Formula  Space group  System  Theory  Remark  Result
isolated Pt adatom on strained Cu(110) (in-plane εxx = εyy = −1.5%)  -  -  transition-state theory on PBEsol with r2SCAN+rVV10's prefactor  not checked against measurements  hopping rate per path in the second easiest direction at 25 °C 2.2e-24 s⁻¹; hopping rate per path in the second easiest direction at 100 °C 3.8e-17 s⁻¹; hopping rate per path in the second easiest direction at 250 °C 6.9e-09 s⁻¹; hopping rate per path in the second easiest direction at 400 °C 0.00026 s⁻¹
B-Nb2O5  C2/c  interstitial W  r2SCAN with HSE06 band edges  a lower state may be missing; an unsure finite-size correction; the guest may have taken a host atom's site  no-phonon line energy for hole trapping by the defect in charge state +4 2.60 eV; dFC (hole capture, initial charge state +4) 0.99 eV; mean phonon energy Eph for capture of a hole by the +4 charge state 63 meV; lower-bound estimate of the Huang–Rhys parameter S for hole trapping in charge state +4 15.8; classical nonradiative hole-trapping barrier (defect charge +4 before capture) 0.66 eV; spectral width of the emission at T = 300 K (h⁺ capture, initial q = +4) 0.64 eV
reaction Ir(EtCp)(CO)2* → Ir(EtCp)(CO)* + CO* on Ir(111) precovered with 7.4 O per nm²  -  1.61 nm² cell  harmonic transition-state theory on RPBE//rev-vdW-DF2  the saddle has no imaginary mode on a rigid slab; may be too fast, as any rise to the separated fragments isn't counted  log10 of the probability of reaction per impinging gas molecule at 300 °C, provided the layer does not block it -16.6
Si0.5Ge0.5(100)-2×1 with 1 ML of H (one on every dimer atom)  -  F atom (in F5W; bonded to W; one of 5 alike) of the adsorbed product of the step Si-H* + WF6 → Si-WF5* + HF, coverage 0.82 per nm²  r2SCAN on r2SCAN+rVV10 geometries  one random arrangement of the alloy; the product may have lower forms  Bader atomic charge q(F) in the electronic ground state -0.61 e; spread of the F 1s initial-state shifts across like atoms (highest minus lowest) 0.40 eV
HfN  Fm-3m  free-standing 0.44 nm diameter [100] nanowire, 6 atoms per repeat, as Hf3N3  r²SCAN  magnetic here, unlike the bulk, perhaps spuriously  mean relative bond-length change Δd/d0 on relaxing the ideal bulk-truncated structure -3.7 %; greatest width of the nanowire between atomic centres 3.2 Å
a-In-Zn-O (cation ratio In:Zn = 1:3)  -  O atom (bonded to 1 In and 3 Zn; 3.87 Å from the defect) at an O vacancy holding two H (charge 0; as two H on metals; the missing O was bonded to 1 In and 3 Zn; nearest metals In at 2.0 Å, Zn at 2.1 Å, Zn at 2.1 Å, Zn at 2.3 Å and In at 3.3 Å)  LAK on r2SCAN geometries  such values missed their lab check; a learned potential made the glass  oxygen-17 quadrupolar coupling C_Q -1.78 MHz
amorphous mixed oxide of indium, gallium and zinc in the atomic proportions 1:3:6  -  Ga atom (bonded to 5 O; 3.49 Å from the defect) at an O vacancy (charge +2; the missing O was bonded to 4 Zn; nearest metals Zn at 2.1 Å, Zn at 2.6 Å, Zn at 2.8 Å, Zn at 2.9 Å and Ga at 3.5 Å)  r²SCAN  such values missed their lab check; a learned potential made the glass  C_Q (e²qQ/h) of ⁷¹Ga -6.5 MHz; EFG asymmetry parameter η 0.82
the aqueous cleavage of the Si-C bond of SiF3-CH2OH (a cluster model of a low-k film, as made or after a plasma) by OH⁻  -  3 further explicit waters, etchant at 1 mol/L, associative path  PBE0-D3(BJ)/SMD//B3LYP-D4  this method missed its lab check; the change with temperature is unreliable  decadic logarithm of the Eyring–Polanyi rate per bond in s⁻¹ at 80 °C with etchant at 1 mol dm⁻³ -7.4
the first transition state in the aqueous cleavage of the Y-O bond of Y(OH)F(H2O)-OY(OH)2(H2O) (a cluster model of Y2O3) by H3PO4  -  3 further explicit waters, etchant at 1 mol/L, a path on which the metal first binds the new group; at this point: Y-O forms  B3LYP-D4/C-PCM  -  unsigned wavenumber of the imaginary mode 88 cm-1
unfunctionalized RuO2(110)  -  ordered monolayer of the amine C18H39N (R-NH2 → RNH2*, R = octadecyl), 2.55 molecules per nm², 1 per cell  rev-vdW-DF2  this kind of calculation missed its lab check; r2SCAN+rVV10's magnetism here may be an artefact; such tilts were far too large; without spin, though the layer may be magnetic  cant angle of the chains from the surface normal 64 degrees
a 2-atom Re cluster on β-Si3N4(10-10) with 4.5 NH2 and 4.5 NH per nm²  -  unreacted with the surface  PBEsol  the same calculation in r2SCAN+rVV10 missed its lab check; may include a change of the surface itself; the flat form isn't level  energy change on going from the flat-lying to the heaped or upright form 0.17 eV
alpha-AlF3  R-3c  Se on F's site  r2SCAN with HSE06 band edges  the host's gap may be too narrow; this method missed its lab check  transition level ε(+1/0) measured from the VBM 4.30 eV; transition level ε(+1/0) measured down from the CBM 6.21 eV; transition level ε(0/-1) measured from the VBM 6.80 eV; transition level ε(0/-1) measured down from the CBM 3.72 eV
amorphous mixed oxide of indium, gallium and zinc in the atomic proportions 4:1:1  -  Zn atom (bonded to 4 O; 2.51 Å from the defect) at interstitial H (charge +1; as a hydroxyl; nearest metals Zn at 2.4 Å, Zn at 2.5 Å, In at 2.6 Å, Ga at 2.6 Å and Ga at 2.8 Å)  r²SCAN  such values missed their lab check; a learned potential made the glass  QCC C_Q for Zn-67 10.6 MHz; EFG asymmetry parameter η 0.86
M-phase (P21/c) HfO2 (001) film with 6 layers of metal ions and vacuum on both sides  -  2×1 cell, bare, doped with 2 Sm for Hf and 1 O vacancy per 53 Å² cell, dopants in the middle layers  r2SCAN+rVV10  not checked against measurements; the doped film is only metastable  solution energy of Sm taking up bixbyite Sm2O3 and giving off monoclinic HfO2 0.863 eV per Sm; absolute change in vacuum-level offset upon doping 0.56 eV
Mg solute at the (11-22)[1-100] symmetrical tilt grain boundary in hcp Ru  -  one solute atom per 0.95 nm²  RPBE  only its sign in r2SCAN was checked against measurements  change in Griffith work of interfacial separation per solute atom (Rice-Wang, negative if embrittling), solute kept at the site where cleavage finds it -1.30 eV
a single W adatom on Rh(111) with a quarter monolayer of O  -  -  RPBE  not checked against measurements; the adatom is metastable, as it's lower once it enters or rearranges the surface; it may sink or react before it hops; the added element's arrangement is assumed  lowest-barrier direction's hop activation energy 0.233 eV
Ni(CH2CHCH2)2* → Ni(CH2CHCH2)* + CH2CHCH2* on Ni-precovered, Si-terminated NiSi2(111) (15.6 Ni/nm²)  -  1.15 nm² cell  RPBE//rev-vdW-DF2  an earlier saddle may be higher; the top lies below the separated reactants or products  ETS − E(separately adsorbed products) 0.21 eV; ETS − E(gas-phase reactant) -0.82 eV
a 5-atom Rh cluster on bare α-MoO3(010)  -  lowest form found, unreacted with the surface  r2SCAN+rVV10  this method missed its lab check; an atom lies within the surface; includes a change of depth between the clusters  binding energy relative to separate adsorbed clusters of 3 and 2 atoms (positive if bound) 0.74 eV
wurtzite BeO alloyed with Zn at 50% of the cation sites  -  stress-free, one quasi-random Be24Zn24O48 cell, lowest unconstrained path found for polarization reversal in 48 formula units  HSE06 on r2SCAN+rVV10 geometries  not checked against measurements  polarization switching barrier 47.7 meV per formula unit
SnF4(001)  -  reaction Sn(NH2)4* → Sn vacancy + Sn(NH2)4(g) at a top Sn atom (originally bonded to 6 F), 1.65 nm² cell  r2SCAN+rVV10  not checked against measurements; a state may be metastable  desorption energy of the volatile etch product 6.35 eV
Si on C's site near the interface of nitrided SiO2 on the polar faces of 4H-SiC  -  3.8 Å into the 4H-SiC from interface 1, the Si face, (0001), of 4H-SiC against nitrided SiO2, at a site bonded to 4 Si  HISS  one site in one model; the same calculation in HSE06 missed its lab check  effective U for charge state +1 0.68 eV
Ga3AlP4  P-43m  Pb on Ga's site, an ordered alloy  DD-RSH-CAM  -  distance between Pb and its nearest neighbor P in the +1 charge state 2.54 Å; off-center displacement of Pb (charge state +1) 0.00 Å; distance between Pb and its nearest neighbor P in the 0 charge state 2.63 Å; off-center displacement of Pb (charge state 0) 0.01 Å; distance between Pb and its nearest neighbor P in the -1 charge state 2.69 Å; off-center displacement of Pb (charge state -1) 0.34 Å
Si at the coincidence interface of Rh(111) with O-terminated α-quartz SiO2(0001)  -  substituting for Rh 1.4 Å from the interface plane, towards the SiO2, one solute atom per 0.81 nm², matched at 13:4 surface cells, rotated by 13.9°, SiO2 strained by -1.5% and -1.5%  r²SCAN  not checked against measurements; an idealized interface, with no sites tried inside the SiO2; may depend strongly on the coverage  energy change on moving the solute from a substitutional site in bulk Rh to the segregation site -2.99 eV
amorphous mixed oxide of indium, gallium and zinc in the atomic proportions 2:1:2  -  H on metal at an O vacancy holding one H (charge +1)  LAK on r2SCAN geometries  such values missed their lab check, which had only other elements; a learned potential made the glass; some sites include a lasting rearrangement of the glass  ²H C_Q magnitude (mean of 21 sites) 0.064 MHz; minimum magnitude of the ²H quadrupolar coupling constant C_Q over 21 sites 0.035 MHz; upper end of the range of ²H C_Q magnitudes at 21 sites 0.091 MHz; SD (1σ) of abs(C_Q) for ²H over 21 sites 0.018 MHz; site-averaged ²H quadrupolar coupling magnitude abs(C_Q) over 4 sites bonded to 1 Ga and 1 Zn 0.077 MHz; site-averaged ²H quadrupolar coupling magnitude abs(C_Q) over 3 sites bonded to 1 In and 1 Zn 0.064 MHz
SiBrCl_ad → SiBr_ad + Cl_ad on the (010) facet of ScSi terminated by both Sc and Si (axis lengths c < a < b)  -  -  harmonic transition-state theory on r2SCAN+rVV10//rev-vdW-DF2  the same calculation in rev-vdW-DF2 missed its lab check on barriers; an adsorbate has partly split; the barrier may be far too high, as the path may not begin at the reactant's lowest pose; the saddle is mainly another motion than the bond's breaking  base-10 logarithm of the per-site reverse rate constant in s⁻¹ at 300 °C and unit coverages -5.2
Mo3Al  Pm-3n, cubic  vacancy-mediated tantalum diffusion, on Mo's site, paired with a vacancy of Mo  r²SCAN  this method missed its lab check; an upper bound  activation energy for diffusion with a frozen-in vacancy concentration 3.55 eV
the reaction Mo(CH2CHCH2)Cp(CO)2* + O* → MoCp(CO)2* + CH2CH(CH2)O* on Mo(321)  -  -  harmonic transition-state theory on r2SCAN+rVV10//rev-vdW-DF2  the same calculation in rev-vdW-DF2 missed its lab check on barriers; the path may rise further; the barrier may be far too high, as the path may not begin at the reactant's lowest pose; only an estimate, as no saddle converged  base-10 logarithm of the per-site reverse rate constant in s⁻¹ at 300 °C and unit coverages 0.6
interfacial N dangling bond backed by two Si and one Ga, with H added, in Si3N4 on the polar faces of Al0.25Ga0.75N  -  1.3 Å into the amorphous Si3N4 from interface 1, the metal face, (0001), of Al0.25Ga0.75N against Si3N4  HSE06  one site in one model; a lower structure may be missing; a form with H as a separate proton is probably lower; not checked against measurements  H dissociation energy to an interstitial site 5.7 Å into a-Si3N4, EF at the Al0.25Ga0.75N VBM (positive if bound) -1.11 eV
C  Fd-3m, cubic  (111) cleavage through a layer of interstitial H, 9.12 H per nm² or 1 per 2 primitive cells of the plane, neutral cell, cut between atomic planes 1.54 Å apart  r²SCAN  the guests' form in the crystal is probably only metastable; on a k-mesh that may miss the band edges  theoretical energy gap Eg with the separation across the cleavage plane rigidly increased by 0.25 Å 0.54 eV; theoretical energy gap Eg with the separation across the cleavage plane rigidly increased by 0.4 Å 0.76 eV; theoretical energy gap Eg with the separation across the cleavage plane rigidly increased by 0.45 Å 0.84 eV; theoretical energy gap Eg with the separation across the cleavage plane rigidly increased by 0.65 Å 0.95 eV; theoretical energy gap Eg with the separation across the cleavage plane rigidly increased by 0.9 Å 0.98 eV; theoretical energy gap Eg with the separation across the cleavage plane rigidly increased by 1.4 Å 1.15 eV
HfB2  P6/mmm, hexagonal  vacancy-mediated manganese diffusion, on Hf's site, paired with a vacancy of Hf  PBEsol on r2SCAN geometries  the same calculation in r2SCAN missed its lab check; may not be converged with the cell's size  activation energy for diffusion with a frozen-in vacancy concentration 5.44 eV
Re  P6_3/mmc, hexagonal  F_i diffusion  r2SCAN+rVV10 on rescaled r2SCAN geometries  not checked against measurements; reaching this path from the most stable site may cost more  migration energy Em along [001] excluding zero-point energy 0.94 eV; activation energy for migration parallel to [001] including r2SCAN zero-point energy 0.92 eV
Al2O3 on indium-terminated (001) InP  -  O atom (bonded to 2 Al at 1.80 to 1.81 Å and 1 In at 2.25 Å; 2.3 Å from the defect's centre; 1.1 Å into the amorphous Al2O3 from the interface) at an In dangling bond (backed by two P and one O) (charge +1; 0.6 Å into the InP from the interface) in a stack  HSE06 ΔSCF  atoms' shifts narrowly missed their lab check; one small model of the interface; the defect has rebonded away from its first site  ΔEB(O 1s) referenced to the average line position inside the a-Al2O3 layer without the defect -0.12 eV